optPBE-vdW predicts that a (100)-cut slab of BaMgIn3 (with a thickness of about 7 Å) has an E_vac − E_F of 3.77 eV. DFT (r2SCAN) gives Hf2RuAu6 (C2/m) an atomic volume of 17.5 A^3/atom. r2SCAN+SOC gives Al-site Ge (next to 2 Al) in Y3CuAl3 (P-1) (1 out of 12) a DOS within ~0.4 eV of E_F of 0.701 states/eV per atom. PET-OMat-S (machine-learned potential) gives a neutral Se-on-Mo antisite in EuMo6Se8 (R-3) (30-atom cell, from the pure elements) a defect formation enthalpy ΔH_f of 2.29 eV.